Calculated properties

MS0 gives Hf2Ge in I4/mcm a density of states within about 0.2 eV of the Fermi energy of 0.366 states/eV per atom.
mBEEF predicts that Ti2RhAl5 in Cmmm has a density of states within about 0.2 eV of the Fermi energy of 0.550 states/eV per atom.
optB88-vdW gives Hf4PbGe in I422 a density of states within about 0.2 eV of the Fermi energy of 0.422 states/eV per atom.
r²SCAN gives Ti2Co in I4/mcm, #140 a density of states within about 0.2 eV of the Fermi energy of 1.118 states/eV per atom.
r²SCAN predicts that BaMgIn3 in I-4m2 (-0.5% biaxial strain in the (001) plane) has a density of states within about 0.2 eV of the Fermi energy of 0.301 states/eV per atom, a strain energy per atom of 0.361 meV atom⁻¹ and a mean in-plane normal stress in the tension-positive convention of -0.400 GPa.
r²SCAN+D3(BJ) gives Sc4SSe5 in C2/m a density of states within about 0.2 eV of the Fermi energy of 0.060 states/eV per atom.
rev-vdW-DF2 gives Zr3S2Se2Te2 in P3m1, #156 a density of states within about 0.2 eV of the Fermi energy of 0.242 states/eV per atom.
r²SCAN+SOC predicts that TaNbGe in I4mm, #107 has a density of states within about 0.2 eV of the Fermi energy of 0.460 states/eV per atom and a mean carrier speed at the Fermi energy of 4.984 10⁵ m/s.
r²SCAN gives MoPt2-type VNi2 (uniaxially strained by +3% along [001]) a density of states within about 0.2 eV of the Fermi energy of 0.817 states/eV per atom, a mean carrier speed at the Fermi energy of 3.515 10⁵ m/s, a strain energy per atom of 7.743 meV atom⁻¹ and a uniaxial normal stress (compression negative) of 7.184 GPa.
HISS predicts that Mo2Ru3Ni in P3m1, #156 (sheared by +2.25% between the [11-20] and [1-100] axes) has a density of states within about 0.2 eV of the Fermi energy of 0.721 states/eV per atom, a strain energy per atom of 2.139 meV atom⁻¹ and a shear stress of 2.155 GPa.
HISS gives YTaAl4 in F-43m a density of states within about 0.2 eV of the Fermi energy of 0.161 states/eV per atom.
r²SCAN predicts that LaRh3Al2 in P6/mmm, #191 (same cell size and shape as LaAg3Al2) (remark: doubtful) has a density of states within about 0.2 eV of the Fermi energy of 0.757 states/eV per atom.
mBEEF predicts that SnGe in P6_3mc, #186 (uniaxially strained by +1% along [0001]) has a density of states within about 0.2 eV of the Fermi energy of 0.021 states/eV per atom.
r²SCAN-L gives Mg2Y3Sn in P-3m1 a density of states within about 0.2 eV of the Fermi energy of 0.647 states/eV per atom.
HSE gives Mg4TiAg in P4/mmm a density of states within about 0.2 eV of the Fermi energy of 0.454 states/eV per atom.
r²SCAN gives HfV2TaC4 in Pmm2, #25 (same cell size and shape as TiV2TaC4) a density of states within about 0.2 eV of the Fermi energy of 0.372 states/eV per atom.